First-principles data

r2SCAN+SOC gives Mn2TlLiCl6 (space group C2/c, No. 15) a Mn orbital moment for magnetization along [1 0 0.63] of 0.005 μ_B and a m_orb(Mn) for M ∥ b of 0.005 μ_B.

r2SCAN+SOC gives Pt2PdCo (space group R-3m, No. 166) an orbital magnetic moment of palladium with spins along c of 0.039 μ_B, an orbital magnetic moment of platinum with spins along c of 0.055 μ_B, an orbital magnetic moment of cobalt with spins along the a axis of 0.042 μ_B, an orbital magnetic moment of palladium with spins along the a axis of 0.011 μ_B and an orbital magnetic moment of platinum with spins along the a axis of 0.087 μ_B.

r2SCAN+SOC predicts that Co6GeSi (space group P4/mmm, No. 123) has an orbital magnetic moment of silicon with spins along c of -0.004 μ_B and an orbital magnetic moment of silicon with spins along the a axis of -0.003 μ_B.

r2SCAN+SOC gives Ni5Fe (space group C2/m, No. 12) a Fe orbital moment for magnetization along [1 0 0.82] of 0.050 μ_B and a m_orb(Fe) for M ∥ b of 0.056 μ_B.

r2SCAN+SOC predicts that In2CoTi6 (space group P-62m, No. 189) has an orbital magnetic moment of cobalt with spins along c of 0.006 μ_B.

r2SCAN+SOC gives Al4PtNiCo2 (space group R-3m, No. 166) an orbital magnetic moment of cobalt with spins along the a axis of 0.032 μ_B.

r2SCAN+SOC gives CrCoAl5 (space group P4/mmm) an orbital magnetic moment of chromium with spins along c of -0.004 μ_B, an orbital magnetic moment of cobalt with spins along c of 0.017 μ_B, an orbital magnetic moment of chromium with spins along the a axis of -0.008 μ_B and an orbital magnetic moment of cobalt with spins along the a axis of 0.016 μ_B.

r2SCAN+SOC predicts that LaFe2GeC (space group Cmcm) has an orbital magnetic moment of iron with spins along the a axis of 0.040 μ_B.

r2SCAN+SOC predicts that ZnRu3Mn3P4 (space group P-6m2, No. 187) has an orbital magnetic moment of manganese with spins along c of 0.020 μ_B and an orbital magnetic moment of manganese with spins along the a axis of 0.015 μ_B.

r2SCAN+SOC gives FeAlSi (space group I4mm) an orbital magnetic moment of iron with spins along c of 0.014 μ_B and an orbital magnetic moment of iron with spins along the a axis of 0.013 μ_B.

r2SCAN+SOC predicts that GaCo3Mo2 (space group P63/mmc, No. 194) has an orbital magnetic moment of molybdenum with spins along c of 0.010 μ_B, an orbital magnetic moment of gallium with spins along c of 0.001 μ_B, an orbital magnetic moment of molybdenum with spins along the a axis of 0.000 μ_B and an orbital magnetic moment of gallium with spins along the a axis of -0.003 μ_B.

r2SCAN+SOC gives NiVGe (space group P63/mmc, No. 194) an orbital magnetic moment of vanadium with spins along c of -0.005 μ_B.